Simulation summary

| compound | symmetry | case | method | remark | result |
|---|---|---|---|---|---|
| RuO₂ (ruthenium(IV) oxide) | P4₂/mnm | (001) surface, film thickness 4.6 Å | PBEsol | - | mean nearest-neighbour (NN) spacing 1.863 Å; separation of the film's two opposite outermost atomic planes 2.947 Å; closest atom–atom distance 1.841 Å |
| GaAl2B2As5 | Imm2 | neutral As-on-Al antisite (site 2 of 2), 50-atom cell, from the pure elements | MACE-MPA-0 (machine-learned potential) | - | formation energy 1.60 eV |
| RhLaGe₃ | I4mm | - | PBEsol | - | E_form -0.82 eV per atom |
| ordered Sc₀.₅In₀.₅N | R3̄m | Ti at the In position, +1.6% (0001) biaxial strain ({111} of the parent cubic lattice), 14.3% Ti-doped | PBEsol | - | unit cell dimension a 3.300 Å; c-axis length 15.28 Å; average nearest-neighbor distance at the 6-coordinate dopant site 2.203 Å; ΔV_atom/V_atom -0.859 % |
| Cd4Mg3ZnTe8 | I-4m2 | - | PBEsol | - | E_form -0.54 eV per atom |
| GeSiN₂O | Cm | - | LDA | - | cell volume per atom 12.6 Å^3/atom |
| Ti₂Zr₂Te₅Se₃ | - | two-dimensional structure | revPBE | doubtful: it includes the strain energy of another functional's geometry | mixing enthalpy ΔH_mix with respect to ZrTiSe₄ and ZrTiTe₄ in the same 2D structure 4.843 meV per atom |
| CdCaCl₄ | C2/m | two-dimensional structure, 1 ML | HSE06@PBE | - | computed direct band gap 5.513 eV |
| Ag (elemental silver) | - | (0001)-oriented slab, ~7 Å thick, outermost Ag replaced by In | WC | doubtful | N(E) within ~0.2 eV of EF 0.295 states/eV per atom |
| ordered Mg₀.₇₅Zn₀.₂₅O | Cmmm | neutral O vacancy defect (next to 4 Mg and 2 Zn), vs. pure elements, 32 atoms/cell | r2SCAN | doubtful: it includes the strain energy of another functional's geometry | formation energy 6.05 eV |
| Si₅P₆O₂₅ | R3̄ | neutral Si vacancy defect (site 3 of 3), 36 atoms/cell | PW91 | - | total spin moment ms of the cell 4 μ_B; largest local spin magnetic moment μ_spin 0.707 μ_B |
| ordered Sn₀.₁₂₅Si₀.₈₇₅ | Pmm2 | Al at the Sn position, sublattice concentration 1/4 | PBE | - | computed occupied-unoccupied gap 0.000 eV; computed largest energy gap near the Fermi level 0.230 eV |
| MoWTe₂Se₂ | - | two-dimensional structure | rev-vdW-DF2 | doubtful: it includes the strain energy of another functional's geometry | mixing enthalpy ΔH_mix with respect to WMoSe₄ and WMoTe₄ in the same 2D structure 8.295 meV per atom |
| TaTiO₄ | P2₁/c | - | PBE | - | calculated density 7.056 g/cm^3; mean nearest-neighbour (NN) spacing 2.009 Å; unit cell dimension a 5.646 Å; b-axis lattice constant 4.772 Å; c-axis length 5.658 Å; β angle of the conventional unit cell 115.3 deg |
| InP (indium(III) phosphide) | - | (110)-oriented slab, around 8 Å in thickness | PBEsol | - | EA 3.95 eV |
| ordered InAs₀.₈Sb₀.₂ | R3m | (112̄0) surface, film thickness 6.6 Å | PET-OMAD-S+D3(BJ) (machine-learned potential) | - | surface energy 0.74 J m-2 |